First-principles data

SrNiSeO$_{6}$ (space group P312, #149) by GW (G0W0@PBE) => calculated band gap 2.51 eV
RbLi2YCl6 (space group R-3, no. 148) by DD-RSH-CAM => calculated band gap 9.07 eV
GaHfZr$_{2}$N$_{4}$ (space group P2/m, #10), at the lattice parameters of ScHfZr$_{2}$N$_{4}$ by HSE06 hybrid DFT => calculated band gap 0.00 eV
In$_{2}$Ga$_{2}$Te$_{3}$Se$_{3}$ (space group Cm, #8), at the lattice parameters of In$_{2}$Ga$_{2}$Te$_{3}$S$_{3}$ by GW (G0W0@r2SCAN) => calculated band gap 1.20 eV
Ta3O8 (space group Pmma), +1.5% uniaxial strain along [010] by HSE06 hybrid DFT => calculated band gap 0.00 eV
La$_{2}$ScGaO$_{6}$ (space group C2/m, #12) by PBEsol0 => calculated band gap 6.26 eV
C$_{4}$H$_{5}$BrClN$_{3}$ (space group P$\bar{1}$, #2), external pressure of 0.5 GPa by rVV10 => calculated band gap 2.17 eV
Cd2As2O7 (space group P-1), on the lattice of Mg2As2O7 by PBE0-1/3 => calculated band gap 5.26 eV
Ag$_{2}$ZnSiSSe$_{3}$ (space group Cm, #8), -1.2% (001) biaxial strain by HSE06 hybrid DFT => calculated band gap 2.01 eV
Cd$_{3}$Hg$_{2}$Te$_{5}$ (space group Imm2, #44) by evGW@r2SCAN => calculated band gap 0.78 eV
Ta5Rh (space group Cmmm), +3% uniaxial strain along [100], other dimensions held by HSE06 hybrid DFT => calculated band gap 0.00 eV
B$_{2}$Al$_{2}$NP$_{3}$ (space group P3m1, #156) by HSE06 hybrid DFT => calculated band gap 0.50 eV
SrWO3 (space group Pm-3m) by r2SCAN meta-GGA => calculated band gap 0.00 eV
orthorhombic Bi$_{2}$S$_{3}$, [001] axis strained uniaxially by -2% by M06 => calculated band gap 2.78 eV; vs observed: unstrained Bi2S3 (Pnma): band gap = 1.28 eV
SnGe$_{2}$SeTe$_{2}$ (space group Cm, #8), [010] axis strained uniaxially by -1.5% by HSE06@PBE => calculated band gap 0.46 eV
KLaSn$_{2}$O$_{6}$ (space group P4/mmm, #123) by TPSS => calculated band gap 1.53 eV
K$_{2}$Sb$_{2}$TeSe$_{3}$ (space group P1, #1) by HSE06 hybrid DFT => calculated band gap 1.71 eV
IrRh$_{3}$ (space group Pm$\bar{3}$m, #221) by MS2 => calculated band gap 0.00 eV
UAsSe (space group P4/nmm, #129) by WC => calculated band gap 0.00 eV; vs observed: band gap = 0 eV (PbFCl type, metallic, no gap)
YCuS$_{2}$ (space group C2/m, #12) by mTASK => calculated band gap 2.44 eV
TaVCo (space group P4/nbm, #125) by r2SCAN+rVV10 => calculated band gap 0.00 eV
SrCaPb (space group Pnma, #62), +3.6% shear, axes [010] and [001] by r2SCANh => calculated band gap 0.94 eV
C$_{10}$H$_{10}$I$_{2}$N$_{2}$Pd (space group C2/m, #12) by revM06 => calculated band gap 4.65 eV
CuBiO$_{2}$ (space group P2$_{1}$/m, #11), -0.75% (001) biaxial strain by PBE0 (remark: doubtful: the step to a band edge, which was taken from another method's bands, may not hold here) => calculated band gap 2.45 eV